At the PBEsol ΔSCF on r2SCAN+rVV10 geometries level, a surface Mo atom (bonded to 10 Mo, and to Cl of the adsorbate; level with the adsorbate-free surface's top heavy atom; one of 6 alike) beside intact adsorbed WCl5 on Mo(110) (clean surface) (at a coverage of 0.89/nm²) (remark: its lab check passed, but had no case like this; at best metastable, as a reacted form is lower) shows a Mo 3d5/2 binding energy (referenced to the Fermi level, calibrated to one measured line) of 227.71 eV and a Mo 3d5/2 binding energy shift relative to the substrate peak of -0.19 eV.